DFT results

DFT (r2SCAN) predicts that NbWMoSi6 [Fmm2, #42] has an electronic density of states near the Fermi level (within about 0.2 eV) of 0.268 states/eV per atom.
DFT-PBE predicts that GaB5P6 [P31m] has a theoretical Eg of 0.98 eV.
In the lab, unstrained SrTiO3 (Pm-3m) shows an electronic permittivity of 6.2 (square of refractive index). DFT (LDA) predicts that cubic strontium titanate (uniaxial strain ε = -1.5% along [001]) has a mean high-frequency relative permittivity of 6.271.
DFT-PBEsol gives TiMnB [Fmmm, #69] a cell volume per atom of 10.0 A^3/atom.